First-principles data

At the r²SCAN level, La2LuAl3O9 (space group P-3m1) shows a ΔH$_{f}$ of -3.54 eV/atom.
According to rev-vdW-DF2, ZrTaPtZn (space group P4mm) (remark: doubtful: it includes the strain energy of another functional's geometry) has a ΔH$_{f}$ of -0.34 eV/atom.